1. HgZnSeS (Cc, No. 9): WC (remark: doubtful: it includes the strain energy of another functional's geometry) HgZnS$_{2}$–HgZnSe$_{2}$ mixing energy (I-42d endmembers as reference) 3.317 meV atom⁻¹